Q: What does rev-vdW-DF2 give for RuAg2SOF4 in Cm (remark: doubtful: the cell and its end members may not have kept one structure)?
A: The ΔE_mix vs. C2/m RuAg2O2F4 and C2/m RuAg2S2F4 is 58.76 meV/atom.